First-principles data

* hydroxylated (-111) surface of monoclinic ZrO2 with 4.5 bridging OH groups per nm², surface Zr atom (bonded to 6 O, and to O of the adsorbate; 1.5 Å below the adsorbate-free surface's top heavy atom; one of 2 alike) beside reacted 2,2,6,6-tetramethyl-3,5-heptanedione (enol) (split into C11H19O2 (on Zr) and H (on O)), coverage 0.56 per nm²: PBEsol ΔSCF on r2SCAN+rVV10 geometries (remark: its lab check passed, but had no case like this; its calibration, in a metal, may not carry over; other products may be lower; less sure for a transition metal in a compound) core-level Zr 3d5/2 binding energy (from the vacuum level of the adsorbate-free surface, calibrated to one measured line) 185.81 eV